Computed values

Hg2C (space group Pn-3m) by r2SCAN+rVV10 -> D_calc 11.68 g/cm³, E_coh per atom 2.22 eV/atom
La2GaGe2 (space group C2/m) by r2SCAN+rVV10 -> D_calc 6.56 g/cm³, energy above the convex hull of competing phases 19 meV atom⁻¹, E_coh per atom 4.81 eV/atom, total DOS at the Fermi energy 0.26 per eV per atom
Th5Pd2 (space group C2/c) by r2SCAN -> D_calc 11.34 g/cm³, energy above the convex hull of competing phases 55 meV atom⁻¹, E_coh per atom 5.80 eV/atom, total DOS at the Fermi energy 1.10 per eV per atom
Sr3InO (space group Pm-3m) by r2SCAN -> D_calc 4.64 g/cm³, energy above the convex hull of competing phases -11 meV atom⁻¹, E_coh per atom 3.59 eV/atom, total DOS at the Fermi energy 0.53 per eV per atom
LaAu3Ge2 (space group C2/m) by r2SCAN -> D_calc 11.65 g/cm³, energy above the convex hull of competing phases 15 meV atom⁻¹, E_coh per atom 4.19 eV/atom, total DOS at the Fermi energy 0.28 per eV per atom
Ba24CuSn7O40 (space group I-4) by r2SCAN -> D_calc 5.92 g/cm³, energy above the convex hull of competing phases 94 meV atom⁻¹, E_coh per atom 5.12 eV/atom, total DOS at the Fermi energy 0.21 per eV per atom
U2CoGe2 (space group C2/m) by r2SCAN -> D_calc 11.66 g/cm³, energy above the convex hull of competing phases 37 meV atom⁻¹, E_coh per atom 5.04 eV/atom, total DOS at the Fermi energy 0.82 per eV per atom
rock-salt thorium nitride by r2SCAN -> D_calc 11.83 g/cm³, energy above the convex hull of competing phases -94 meV atom⁻¹, E_coh per atom 7.09 eV/atom, total DOS at the Fermi energy 0.51 per eV per atom [experiment: density 11.9 g/cm³, cohesive energy 1426 kJ/mol (heats of formation)]
orthorhombic potassium metaniobate by r2SCAN+rVV10 -> D_calc 4.65 g/cm³, energy above the convex hull of competing phases -90 meV atom⁻¹, E_coh per atom 6.08 eV/atom [experiment: density 4.64 g/cm³ (298 K)]
Ba4ThO6 (space group R-3c) by r2SCAN -> D_calc 6.61 g/cm³, energy above the convex hull of competing phases 79 meV atom⁻¹, E_coh per atom 5.92 eV/atom
DyCoSn (space group Pnma) by r2SCAN+rVV10 -> D_calc 9.17 g/cm³, energy above the convex hull of competing phases 53 meV atom⁻¹, total DOS at the Fermi energy 0.54 per eV per atom
YIr2P (space group Pnma) by r2SCAN -> D_calc 12.81 g/cm³, energy above the convex hull of competing phases 177 meV atom⁻¹, E_coh per atom 6.36 eV/atom, total DOS at the Fermi energy 0.71 per eV per atom
BaPbOTe (space group C2/m) by r2SCAN+rVV10 -> D_calc 6.24 g/cm³, energy above the convex hull of competing phases 85 meV atom⁻¹, E_coh per atom 4.36 eV/atom
Ag2In3 (space group P-3m1) by r2SCAN -> D_calc 8.13 g/cm³, energy above the convex hull of competing phases 60 meV atom⁻¹, E_coh per atom 2.59 eV/atom, total DOS at the Fermi energy 0.33 per eV per atom
C6H7NBrCl (space group Pca21) by r2SCAN+rVV10 -> D_calc 1.94 g/cm³, energy above the convex hull of competing phases 172 meV atom⁻¹, E_coh per atom 4.56 eV/atom
chalcopyrite CdGeP2 (space group I-42d) by r2SCAN -> D_calc 4.57 g/cm³, energy above the convex hull of competing phases -18 meV atom⁻¹, E_coh per atom 3.10 eV/atom [experiment: density 4.48 g/cm³ (chalcopyrite)]
ordered Sr0.5Ca0.5O2 (space group C2/m) by r2SCAN -> D_calc 4.09 g/cm³, energy above the convex hull of competing phases 53 meV atom⁻¹, E_coh per atom 4.62 eV/atom
Sc4PtTe (space group Pnma) by r2SCAN -> D_calc 6.36 g/cm³, energy above the convex hull of competing phases 10 meV atom⁻¹, E_coh per atom 4.99 eV/atom, total DOS at the Fermi energy 0.74 per eV per atom
orthorhombic dimanganese boride by r2SCAN -> D_calc 7.29 g/cm³, energy above the convex hull of competing phases 37 meV atom⁻¹, E_coh per atom 4.49 eV/atom, total DOS at the Fermi energy 0.22 per eV per atom [experiment: density 7.19 g/cm³ (orthorhombic, FeCrB type, single crystal, X-ray diffraction)]
CdIn2GeN4 (space group Pmn2_1) by r2SCAN -> D_calc 6.81 g/cm³, energy above the convex hull of competing phases -3 meV atom⁻¹, E_coh per atom 3.72 eV/atom
Hf5ZrN6 (space group C2/m) by PBEsol -> D_calc 12.88 g/cm³, energy above the convex hull of competing phases 22 meV atom⁻¹, total DOS at the Fermi energy 0.29 per eV per atom
BiGaTeO6 (space group P312) by r2SCAN -> D_calc 7.21 g/cm³, energy above the convex hull of competing phases -19 meV atom⁻¹, E_coh per atom 4.20 eV/atom
Hf5O2N5 (space group C2/m) by r2SCAN -> D_calc 11.86 g/cm³, energy above the convex hull of competing phases 60 meV atom⁻¹, E_coh per atom 7.44 eV/atom, total DOS at the Fermi energy 0.08 per eV per atom
Ti2Ga2Al (space group P4/m) by r2SCAN -> D_calc 5.60 g/cm³, energy above the convex hull of competing phases 8 meV atom⁻¹, E_coh per atom 4.22 eV/atom, total DOS at the Fermi energy 0.55 per eV per atom